(010) La₃Co₂Al₃ surface [Cmcm] | r2SCAN | surface energy σ 0.82 J/m²
(211) CdSnBi₂ surface [I-42d] | r2SCAN | surface energy σ 0.34 J/m²
(001) ordered AgIn₀.₅Ga₀.₅TeSe surface [C2] | r2SCAN | surface energy σ 0.52 J/m²
Bi11SnF36 [C2], (110) surface | r2SCAN | surface energy σ 0.33 J/m²
Mg8Cd8Te3Se12S [C2], (201) surface | r2SCAN | surface energy σ 0.42 J/m²
franklinite (ZFO), (210) surface plane | r2SCAN | surface energy σ 1.36 J/m²
(110) BaAu₂Bi₂ surface [P2₁/m] | r2SCAN+rVV10 | surface energy σ 0.64 J/m²
(-121) Ti₂Ta₄Nb₅ surface [P-1] | r2SCAN | surface energy σ 2.31 J/m²
(10-12) Nb₂W₃Mo₄ surface [P-3m1] | r2SCAN | surface energy σ 3.28 J/m²
(631) Mo₅Cr₄ surface [I4/mmm], no spin | LDA | surface energy σ 3.35 J/m²
(010) ScRhAl surface [Pnma] | r2SCAN | surface energy σ 1.72 J/m²
(111) Tl₄Nb₄O₁₃ surface [Pmma] | r2SCAN+rVV10 (remark: perhaps lowered by a distortion) | surface energy σ 0.93 J/m²
(010) Fe₂Pt₅ surface [C2/c] | r2SCAN | surface energy σ 1.68 J/m²
(100) ZrAu₃ surface [Pmmn] | PBEsol | surface energy σ 1.49 J/m²
FeVTe2 [P-3m1], (10-11) surface | r2SCAN (remark: perhaps lowered by a distortion) | surface energy σ 0.37 J/m²
(011) TaRu₂ surface [Pnma] | r2SCAN | surface energy σ 3.02 J/m²